Compound	Symmetry	System	Functional	Remark	C_Q(⁹¹Zr) [MHz]	Electric field gradient asymmetry parameter
monoclinic zirconium dioxide	P21/c	defect pair of a nitrogen atom occupying an oxygen lattice site and an oxygen-site vacancy, charge 0, spin 1/2, on the O site with 4 Zr at a mean 2.21 Å and the O site with 3 Zr at a mean 2.09 Å, about C1 symmetry, nucleus: Zr with 6 O at 2.04 to 2.27 Å, with the most spin	HSE06 hybrid DFT	not checked against measurements	-52.2	0.61